DFT results

## thallium silver telluride TlAgTe2 [I-42d]
r²SCAN+rVV10 results
volumetric mass density: 6.82 g/cm³
energy relative to the most stable decomposition products: 70 meV/atom
E_coh: 2.75 eV/atom
Fermi-level density of states: 0.005 per eV per atom